Computed values

Formula, Symmetry, Case, Functional, Result
HfO4Zr, Cmmm, +0.5% biaxial strain in the (100) plane, HSE, calculated energy gap 5.18 eV
I5In4Rb, I4/m, -, GGA-PBEsol, elastic modulus C13 3.34 GPa; elastic modulus C33 42.27 GPa; elastic modulus C44 1.89 GPa; ν_VRH 0.335